Computed values

DFT-r2SCAN predicts that a (010) slab of Ca₂Pt₂GaSn₃ (Cm) (8.7 Å thick film) has a workfunction of 3.94 eV.

optPBE-vdW gives a two-dimensional structure of TiSn₂TaS₈ (P2/m) (1 monolayer) (remark: doubtful: the cells may differ in a second way, such as a distortion that only some of them made, so their differences needn't come from the stated change) a workfunction of 5.95 eV.

GAM predicts that a (112̄0) slab of Ca₄Ag₂ZnGa (R3̄m) (5.1 Å thick film) has a workfunction of 2.79 eV.

DFT-r2SCAN predicts that the (101) surface of ThCr2Si2-type BaRu2As2 (I4/mmm) (7.8 Å film) has a workfunction of 4.17 eV.

DFT-HSE06 predicts that a (110) slab of Y₂PtAl (P4/mmm) (5.0 Å thick film) has a workfunction of 3.46 eV.

r2SCAN+SOC gives a (110) slab of IrRhZnAl (F4̄3m) (6.3 Å thick film) a workfunction of 4.85 eV.

vdW-DF-cx predicts that a (110) slab of Hf₃Se (Cmcm) (10.1 Å thick film) has a workfunction of 3.71 eV.

DFT-HSE06 gives a (110) slab of Ca₅Mg₄Y (P4/mmm) (10.9 Å thick film) a workfunction of 3.01 eV.

DFT (LDA) predicts that a (100) slab of HfCuSi₂ (P4/nmm) (5.5 Å thick film) has a workfunction of 4.59 eV.

DFT-PBEsol gives a (110)-oriented film of NbWMo (film thickness ca. 8 Å, Miller–Bravais indices {10-10} in the hexagonal parent, Ta substitution at the outermost W positions) a workfunction of 3.86 eV.

DFT (LDA) gives a (001) slab of Zr₂Nb₂C₃ (C2/m) (5.3 Å thick film) a workfunction of 3.31 eV.

DFT-HSE06 gives a (100) slab of Sc₂RuZn₄ (P4/nmm) (13.4 Å thick film) a workfunction of 3.97 eV.

r2SCAN+SOC gives a (112̄0) slab of HgSbAs (P3m1) (15.8 Å thick film) a workfunction of 4.29 eV.

DFT-r2SCAN predicts that a (001)-oriented film of VW (t_film ≈ 9 Å, surface ∥ parent {110}_cubic) has a workfunction of 4.93 eV.

DFT-PBEsol predicts that a (110)-oriented film of Sr₃Zn₂Sn₄ (≈9-Å-thick layer with the outermost Sn substituted by Si, indices in the ordered crystal's lattice basis) has a workfunction of 3.05 eV.

DFT-r2SCAN predicts that a (101)-oriented film of Hf₅AlPb₂ (approximately 7 Å thick) has a workfunction of 3.70 eV.

optB88-vdW predicts that the (110) surface of V2NbTa2C5 (I4/mmm) (6.5 Å film) has a workfunction of 3.79 eV.

DFT-PBEsol predicts that the (100) surface of La3InSn3 (C2/m) (11.4 Å film) has a workfunction of 3.19 eV.

DFT (LDA) gives a (100) slab of CaPd₂Sn (Pna2₁) (11.2 Å thick film) a workfunction of 3.22 eV.

DFT-PBEsol predicts that a (101)-oriented film of La₃Ti₂N₆ (≈8-Å-thick layer with the outermost Ti substituted by Zr, indices in the ordered crystal's lattice basis) has a workfunction of 3.89 eV.

r2SCAN+SOC predicts that a (110) slab of Nb₂W₂Mo (Fmm2) (9.1 Å thick film) has a workfunction of 4.00 eV.

DFT-PBEsol predicts that a (101̄1) slab of Fe₃Ga₂ (R3̄m) (16.7 Å thick film) has a workfunction of 4.44 eV.

DFT-PBEsol gives a (110) slab of CrTi₂Te₄ (C2/m) (10.8 Å thick film) a workfunction of 4.63 eV.

DFT-HSE06 predicts that a (100) slab of Co₂NiAg (I4/mmm) (3.6 Å thick film) (remark: doubtful) has a workfunction of 4.21 eV.

r2SCAN+SOC predicts that a two-dimensional structure of Nb₄GeSe₈ (C2/m) (1 monolayer) has a workfunction of 5.62 eV.

DFT-r2SCAN gives the (111) surface of WAl (Fd-3m) (10.8 Å film) a workfunction of 4.67 eV.

MGGAC predicts that the (110) surface of YSc2Ir3 (P4/mmm) (4.6 Å film) (remark: doubtful) has a workfunction of 3.85 eV.

r2SCAN+SOC predicts that a (100) slab of BaIrCu (C2/m) (21.2 Å thick film) has a workfunction of 2.39 eV.

DFT-PBEsol gives a (001) slab of WNiSi (Pnma) (10.4 Å thick film) a workfunction of 4.62 eV.

DFT-PBEsol gives a (100) slab of Y₃GeC (Cmcm) (5.5 Å thick film) (remark: doubtful: the cells may differ in a second way, such as a distortion that only some of them made, so their differences needn't come from the stated change) a workfunction of 2.67 eV.

r2SCAN+D3(BJ) gives a two-dimensional structure of Ti₃Te₂ (I4/mmm) (1 monolayer) a workfunction of 4.16 eV.

WC predicts that a (112̄0) slab of Sc₄Ru₂PdGa (R3̄m) (6.8 Å thick film) has a workfunction of 3.48 eV.